Computed values

Calculations on the gas-phase reaction Co(acac)2 + SiH₂Cl₂ → Co(SiHCl₂)(acac) + Hacac (Hacac: acetylacetone (enol), acac: acetylacetonate) with ωB97X-D3(BJ) yield a Co-O distance (reacting bond in the first reactant) of 1.95 Å, a Co-O Mayer bond order (reacting bond in the first reactant) of 0.97, a Hirshfeld charge on the Co in the first reactant of 0.43 e, a H-Si distance (reacting bond in the second reactant) of 1.47 Å and a H-Si Mayer bond order (reacting bond in the second reactant) of 0.94.
With ωB97X-D3(BJ), we obtain for the transition state of the gas-phase ligand exchange Co(acac)2 + AlH(CH3)2 → CoH(acac) + Al(acac)(CH3)2 (quartet path, step 2 of 2; acac: acetylacetonate) a Co-O distance (bond that the reaction breaks) of 1.96 Å, a Co-O Mayer bond order (bond that the reaction breaks) of 0.32, a Al-H distance (bond that the reaction breaks) of 1.78 Å, a Al-H Mayer bond order (bond that the reaction breaks) of 0.45, a Co-H distance (bond that the reaction forms) of 1.67 Å and a Co-H Mayer bond order (bond that the reaction forms) of 0.55.